Al3InBP5 (space group Cm) was studied in vdW-DF-C09, where its atomic volume equals 19.6 Å³ per atom. Within PBE+D3, Sb substituting for Ge (site 3 of 3) in Ge3Si3N8 (space group Pm) (1 in 6) (remark: doubtful: it includes the strain energy of another functional's geometry) is found to have a substitutional energy of 4.05 eV.